Simulation summary

## orthorhombic CoFeNi2PdPt3 (Pmm2, #25), (1,1) superlattice
DFT (PBEsol) results
theoretical bandgap: 0.00 eV

## MoTe2, nanosheet, double layer, 180° relative rotation, Te facing a hollow of the other layer
r2SCAN+rVV10 results
remark: doubtful: two programs disagree under rev-vdW-DF2
interlayer binding energy of the bilayer: 0.292 J m⁻²

## tetragonal AsCCsLuSc (P4mm, #99), (1,1) superlattice
PET-OMAD-S (machine-learned potential) results
cell volume per atom: 29.9 Å³ per atom

## AlInMnNi (P4/mmm), 2 + 2 superlattice
PET-OMat-S (machine-learned potential) results
G_Hill: 57.76 GPa
polycrystalline Young's modulus (Hill): 147.0 GPa
elastic tensor component C11: 179.6 GPa
elastic tensor component C12: 58.60 GPa
elastic tensor component C13: 88.25 GPa
elastic tensor component C33: 141.6 GPa

## InGaTe2, sheet, two layers, parallel, Te over a hollow
PBE+D3(BJ) results
remark: doubtful
valence band maximum below the vacuum level: 4.81 eV

## tetragonal BiLiS2 (P4/mmm, #123)
DFT (PBE) results
formation energy from the elements: -0.67 eV per atom

## Bi2Te3, nanosheet, two monolayers stacked with a 180° twist, tellurium above tellurium
PBE+D3(BJ) results
electron affinity χ: 4.31 eV

## monoclinic BaBrP (Cc, #9)
DFT-LDA results
remark: doubtful: the gap is so narrow that the bands may be inverted
m_h* (harmonic average over directions): 1.036 m₀

## hexagonal Mo2N4TiV (P-6m2, #187), (1,1) superlattice
DFT (PBEsol) results
formation energy from the elements: -1.13 eV per atom

## WSe2, sheet, two layers, turned 180°, Se over W
r2SCAN meta-GGA results
electron affinity χ: 3.70 eV

## orthorhombic BeBrCl (Ima2, #46), (1,1) superlattice
PBE+D3(BJ) results
G_Hill: 7.07 GPa
polycrystalline Young's modulus (Hill): 17.42 GPa
Poisson's ratio (Voigt–Reuss–Hill average): 0.232

## low-cristobalite AlO4P (C2221, #20)
DFT (PBE) results
m_h* (harmonic average over directions): 2.622 m₀

## NiAuMg2 (P4/mmm)
DFT (PBEsol) results
DOS near E_F (about ±0.4 eV): 0.475 states/eV per atom

## BaSrTiRuO6 (P4mm), 1 + 1 superlattice
DFT (PBE) results
remark: doubtful: the k-mesh, or the interpolation on it, may be too coarse
spin polarization around the Fermi energy: 2.08 %
maximum atom-resolved spin moment: 0.216 μ_B

## Co2AgPd (P-6m2), 2 + 2 superlattice
PET-OMat-S (machine-learned potential) results
formation energy from the elements: 0.27 eV per atom

## hexagonal Fe3Ge2Mn3 (P-6m2, #187)
DFT (PBEsol) results
total magnetic moment per atom: 1.23 μB/atom